Q: What does DFT-r2SCAN give for a Ga atom (bonded to 4 O; 2.81 Å from the defect) at interstitial H (charge +1; as a hydroxyl; nearest metals Zn at 2.3 Å, Zn at 2.6 Å, Zn at 2.6 Å, Zn at 2.7 Å and Ga at 2.8 Å) in InGaZnO4 in the amorphous phase (remark: not checked against measurements; a learned potential made the glass; without the cell's charged background, about 0.2 eV higher per unit of positive charge; with the core hole its sign may differ)?
A: The initial-state Ga 1s binding-energy shift (relative to its element's mean in the defect-free film) is -0.07 eV and the initial-state Ga 1s binding-energy shift (relative to the same atom without the defect) is 0.07 eV.